DFT results

crystal, symmetry, system, functional, remark, result
the gas-phase dissociative electron attachment e⁻ + SnCl2(NMe2) → SnCl2⁻ + NMe2, -, -, PBE0-D3(BJ)//ωB97X-D3(BJ), not checked against measurements, thermochemical threshold energy at 0 K -0.56 eV
hydroxylated monoclinic HfO2(-111) with 2.3×10¹⁴ cm⁻² terminal and 2.3×10¹⁴ cm⁻² bridging OH groups, -, "reaction O-Hf(C5H5)(NMe2)2* + H2O → O-Hf(C5H5)(NMe2)(OH)* + HNMe2 (co-reactant's ligand exchange; following O-H* + HfCp(NMe2)3 → O-Hf(C5H5)(NMe2)2* + HNMe2; the grafted Hf is bonded to two O of the surface), 1.31 nm² cell", rev-vdW-DF2//r2SCAN+rVV10, not checked against measurements; includes a rearrangement after desorption, desorption energy of the gaseous product -1.05 eV
Sn-doped tetragonal HfO2 (P42/nmc) with 6.25% of the cation sites substituted, -, "stress-free, one quasi-random Hf30Sn2O64 cell", r2SCAN+rVV10, this method missed its lab check, energy relative to the polar Pca21 phase 73.8 meV per formula unit
interstitial O2 in amorphous Ga-Zn-O (Ga:Zn = 1:2), -, "charge -1, as a superoxide ion, with O bonded to Zn at 2.05 Å, Zn at 2.14 Å, and O bonded to Ga at 2.23 Å, Zn at 2.28 Å", DFT-r2SCAN, a learned potential made the glass, "O-O bond length 1.326 Å; highest harmonic wavenumber of the defect's atoms, with the host held 1144 cm-1; mean Bader charge of that O -0.43 e"
low-density a-InGaZnO4 (ρ = 5.53 g/cm³), -, "O atom (bonded to 1 In and 2 Ga; 2.92 Å from the defect) at interstitial H (charge -1; as H on metal; nearest metals In at 1.8 Å, In at 2.3 Å, Ga at 3.2 Å, Zn at 3.5 Å and Ga at 3.5 Å)", LAK on r2SCAN geometries, such values missed their lab check; a learned potential made the glass; usually not the lowest form at this charge, quadrupole coupling C_Q of ¹⁷O 5.32 MHz
TaBr5(ads) → TaBr4(ads) + Br(ads) on Al-terminated Al3Ta(110), -, -, optB88-vdW//rev-vdW-DF2, the same calculation in rev-vdW-DF2 missed its lab check; the program warned about an electronic state, activation barrier from the adsorbed reactant 0.16 eV; energy of the transition state relative to the gas-phase reactant -2.21 eV
"OH* on CH3C-precovered Rh(111), 6.0 CH3C nm⁻²", -, 1.01 nm² cell, RPBE//rev-vdW-DF2, the same calculation in rev-vdW-DF2 missed its lab check on clean surfaces, formation energy (against H2O(g) and H2(g)) 0.72 eV; change in adsorption energy from the clean surface (positive if weaker) 0.19 eV
an extra Sb atom in amorphous SiO2, -, "charge 0, mean over cells' lowest sites", DFT-r2SCAN, this method missed its lab check; a learned potential made the glass, distance from Sb to its nearest atom 2.81 Å
α-quartz silicon(IV) oxide, P3_221, "platinum at the silicon position (PtSi), net spin 1 μB at charge +1 and 2 μB at charge 0", HSE06 + one-dimensional multiphonon theory, "the spin is unsure; a lower electronic state was found; from an extrapolated curve; depends on where the coupling is taken; such values missed their lab check badly, and real capture can be far faster", direct multiphonon capture cross-section at 300 K (hole capture at charge 0) 1.4e-15 cm²; direct multiphonon capture cross-section at 150 K (hole capture at charge 0) 1.8e-15 cm²; direct multiphonon capture cross-section at 450 K (hole capture at charge 0) 1.3e-15 cm²; direct multiphonon capture coefficient at 300 K (hole capture at charge 0) 8.1e-09 cm³/s; activation energy of the capture cross-section near 300 K (hole capture at charge 0) -0.01 eV
cyclo[CH(SiH3)CHCHCHCH] adsorbed on Si-terminated PtSi(011) (axes b < a < c), -, -, detailed balance with unit sticking on optB88-vdW//rev-vdW-DF2, the same calculation in rev-vdW-DF2 missed its lab check on binding energies, log10 of the desorption rate constant in s⁻¹ (200 °C) -2.4; log10 of the desorption rate constant in s⁻¹ (300 °C) 1.2; log10 of the desorption rate constant in s⁻¹ (400 °C) 3.7
the fcc Rh(111) / 4 atomic planes of bcc Mo(110) / fcc Rh(111) junction, -, "listed from the bottom up, matched at 6:5:6 surface cells, strained by up to 3%, each crystal's close-packed rows turned from the last one's by 19° then 19°, the two leads twinned", PBEsol + Landauer transport, the same calculation in r2SCAN missed its lab check on sharp joins of pure metals; an idealized interface; a lower structure may exist, specific resistance 1.53 fΩ m²; mean electron reflection probability 77.3 %; Landauer conductance per area 0.5046 ×10¹⁵ S/m²
O2 molecule at an interstitial site in amorphous InGaZnO with an In:Ga:Zn ratio of 2:3:1, -, "at a site beside a void where it rests at charge 0 as a triplet O2 molecule, with O bonded to no metal, and O bonded to no metal", DFT-r2SCAN, "a learned potential made the glass; not checked against measurements, and a related check on crystals missed; one site in one model", effective correlation energy U -0.89 eV